| compound | space group | functional | average volume per atom [A^3/atom] |
|---|---|---|---|
| HgZn2Se3 | I-4m2 | r²SCAN+rVV10 | 24.4 |
| Ba6PdTi2O11 | Immm | DFT (r2SCAN) | 16.0 |
| BeTa2SiO8 | I-4m2 | DFT (r2SCAN) | 9.8 |
| GaGeSiP | R3m | DFT (r2SCAN) | 20.9 |